DFT results

Within rev-vdW-DF2, Ti(CH₃CH(CH₃)O)(NH₂) adsorbed on a (100)-oriented TiN substrate with a mixed N/Ti terminating layer is found to have a minimum adsorbate–surface Ti–N distance of 1.87 Å, a nearest-neighbour distance from adsorbate Ti to surface Ti of 2.88 Å, a minimum adsorbate–surface O–Ti distance of 2.21 Å, a minimum adsorbate–surface N–Ti distance of 2.26 Å, a C–C bond distance in the adsorbate of 1.52 Å and a d_Ti–O of the adsorbed species of 1.91 Å.